Q: What does r²SCAN give for CaB12C2 (Imma)?
A: The effective hole mass parallel to a is 0.83 m0, the hole effective mass along [010] is 1.1 m0 and the hole effective mass along [001] is 2.1 m0.